Task: estimate the DFT-r2SCAN result for cubic Au₂LaSr [Fm-3m, No. 225].
Answer: average atomic basin volume of strontium from Bader analysis 18.5 Å³, average atomic basin volume of lanthanum from Bader analysis 23.5 Å³ and average atomic basin volume of gold from Bader analysis 32.8 Å³

Task: estimate the DFT-r2SCAN result for Hf3Zr2In2 [C2/m].
Answer: average atomic basin volume of hafnium from Bader analysis 21.0 Å³, average atomic basin volume of zirconium from Bader analysis 19.3 Å³ and average atomic basin volume of indium from Bader analysis 26.7 Å³

Task: estimate the r2SCAN+U+rVV10 result for tetragonal MnCs₃Br₅ [I4/mcm, No. 140].
Answer: average atomic basin volume of cesium from Bader analysis 38.6 Å³, average atomic basin volume of manganese from Bader analysis 14.8 Å³ and average atomic basin volume of bromine from Bader analysis 43.0 Å³

Q: What does DFT-r2SCAN give for monoclinic Al₂Pd₈V [C2/m, No. 12]?
A: The average atomic basin volume of vanadium from Bader analysis is 10.4 Å³, the average atomic basin volume of palladium from Bader analysis is 17.2 Å³ and the average atomic basin volume of aluminum from Bader analysis is 6.0 Å³.

Q: What does r2SCAN+U give for orthorhombic MnKF₃ [Pnma, No. 62]?
A: The average atomic basin volume of potassium from Bader analysis is 18.7 Å³, the average atomic basin volume of manganese from Bader analysis is 9.7 Å³ and the average atomic basin volume of fluorine from Bader analysis is 15.0 Å³.

Task: estimate the DFT-r2SCAN result for trigonal LuBaHO₂ [P3₂21, No. 154].
Answer: average atomic basin volume of barium from Bader analysis 24.5 Å³, average atomic basin volume of lutetium from Bader analysis 12.5 Å³, average atomic basin volume of oxygen from Bader analysis 15.5 Å³ and average atomic basin volume of hydrogen from Bader analysis 10.8 Å³

Task: estimate the DFT-r2SCAN result for monoclinic RuCdAc₂O₆ [P2₁/c, No. 14].
Answer: average atomic basin volume of cadmium from Bader analysis 13.3 Å³, average atomic basin volume of actinium from Bader analysis 20.8 Å³, average atomic basin volume of ruthenium from Bader analysis 10.6 Å³ and average atomic basin volume of oxygen from Bader analysis 12.8 Å³

Q: What does DFT-r2SCAN give for tetragonal CoFeGdSi₂ [I-4m2, No. 119]?
A: The average atomic basin volume of gadolinium from Bader analysis is 16.1 Å³, the average atomic basin volume of iron from Bader analysis is 13.6 Å³, the average atomic basin volume of cobalt from Bader analysis is 13.8 Å³ and the average atomic basin volume of silicon from Bader analysis is 15.6 Å³.

Task: estimate the DFT-r2SCAN result for lambda-LaBO₃.
Answer: average atomic basin volume of lanthanum from Bader analysis 17.9 Å³, average atomic basin volume of boron from Bader analysis 1.5 Å³ and average atomic basin volume of oxygen from Bader analysis 14.2 Å³

Task: estimate the DFT-r2SCAN result for hexagonal Ir₃LuB₂ [P6/mmm, No. 191].
Answer: average atomic basin volume of lutetium from Bader analysis 13.3 Å³, average atomic basin volume of iridium from Bader analysis 17.3 Å³ and average atomic basin volume of boron from Bader analysis 6.8 Å³

Task: estimate the r2SCAN+rVV10 result for tetragonal La₄GeTe₃ [I4/mmm, No. 139].
Answer: average atomic basin volume of lanthanum from Bader analysis 24.6 Å³, average atomic basin volume of germanium from Bader analysis 39.9 Å³ and average atomic basin volume of tellurium from Bader analysis 42.1 Å³

Q: What does r2SCAN+U give for Y2CoO5 [Pnma]?
A: The average atomic basin volume of yttrium from Bader analysis is 12.4 Å³, the average atomic basin volume of cobalt from Bader analysis is 8.3 Å³ and the average atomic basin volume of oxygen from Bader analysis is 14.3 Å³.

Task: estimate the DFT-r2SCAN result for orthorhombic GaCuAu₂ [Amm2, No. 38].
Answer: average atomic basin volume of gold from Bader analysis 19.2 Å³, average atomic basin volume of copper from Bader analysis 11.5 Å³ and average atomic basin volume of gallium from Bader analysis 12.1 Å³

Task: estimate the DFT-r2SCAN result for orthorhombic AgCu₃La₂ [Fmmm, No. 69].
Answer: average atomic basin volume of lanthanum from Bader analysis 23.1 Å³, average atomic basin volume of copper from Bader analysis 20.0 Å³ and average atomic basin volume of silver from Bader analysis 24.6 Å³

Task: estimate the r2SCAN+rVV10 result for AuP10 [P-1].
Answer: average atomic basin volume of gold from Bader analysis 25.2 Å³ and average atomic basin volume of phosphorus from Bader analysis 20.9 Å³

Q: What does DFT-r2SCAN give for trigonal Ga₂Ni₃Ti [P-3m1, No. 164]?
A: The average atomic basin volume of titanium from Bader analysis is 9.3 Å³, the average atomic basin volume of nickel from Bader analysis is 13.0 Å³ and the average atomic basin volume of gallium from Bader analysis is 12.6 Å³.

Q: What does r2SCAN+rVV10 give for Na3In3GeI8 [R-3m]?
A: The average atomic basin volume of sodium from Bader analysis is 10.1 Å³, the average atomic basin volume of indium from Bader analysis is 32.5 Å³, the average atomic basin volume of germanium from Bader analysis is 20.1 Å³ and the average atomic basin volume of iodine from Bader analysis is 51.3 Å³.

Q: What does DFT-r2SCAN give for Rb4NaHg3F12 [Im-3m]?
A: The average atomic basin volume of rubidium from Bader analysis is 26.6 Å³, the average atomic basin volume of sodium from Bader analysis is 8.0 Å³, the average atomic basin volume of mercury from Bader analysis is 16.4 Å³ and the average atomic basin volume of fluorine from Bader analysis is 16.2 Å³.

Task: estimate the DFT-r2SCAN result for Zr6P2O [C2/m].
Answer: average atomic basin volume of zirconium from Bader analysis 17.5 Å³, average atomic basin volume of phosphorus from Bader analysis 22.1 Å³ and average atomic basin volume of oxygen from Bader analysis 10.8 Å³

Task: estimate the DFT-r2SCAN result for tetragonal Ho₉CSb₅O₄ [P4/n, No. 85].
Answer: average atomic basin volume of holmium from Bader analysis 16.3 Å³, average atomic basin volume of carbon from Bader analysis 17.5 Å³, average atomic basin volume of antimony from Bader analysis 42.2 Å³ and average atomic basin volume of oxygen from Bader analysis 13.9 Å³

Task: estimate the DFT-r2SCAN result for orthorhombic Ga₂InSc₆ [Immm, No. 71].
Answer: average atomic basin volume of scandium from Bader analysis 16.2 Å³, average atomic basin volume of indium from Bader analysis 42.3 Å³ and average atomic basin volume of gallium from Bader analysis 30.1 Å³

Q: What does DFT-r2SCAN give for cubic RhTlK₂F₆ [Fm-3m, No. 225]?
A: The average atomic basin volume of potassium from Bader analysis is 23.2 Å³, the average atomic basin volume of thallium from Bader analysis is 25.5 Å³, the average atomic basin volume of rhodium from Bader analysis is 11.9 Å³ and the average atomic basin volume of fluorine from Bader analysis is 16.7 Å³.

Q: What does DFT-r2SCAN give for trigonal Nb₂SnAgS₄ [P-3m1, No. 164]?
A: The average atomic basin volume of silver from Bader analysis is 22.4 Å³, the average atomic basin volume of tin from Bader analysis is 27.6 Å³, the average atomic basin volume of niobium from Bader analysis is 13.1 Å³ and the average atomic basin volume of sulfur from Bader analysis is 21.2 Å³.

Q: What does DFT-r2SCAN give for rhombohedral Ti₃CrGaSe₈ [R3m, No. 160]?
A: The average atomic basin volume of gallium from Bader analysis is 15.1 Å³, the average atomic basin volume of chromium from Bader analysis is 10.8 Å³, the average atomic basin volume of titanium from Bader analysis is 10.2 Å³ and the average atomic basin volume of selenium from Bader analysis is 28.8 Å³.